{"formula": "Cs4Na2Li2TeSe3", "sg": "Fmm2", "xc": "HSE06", "remark": "doubtful: it includes the strain energy of another functional's geometry", "mixing energy relative to Cs2NaLiTe2 and Cs2NaLiSe2 in the P-4m2 structure [meV per atom]": 8.753}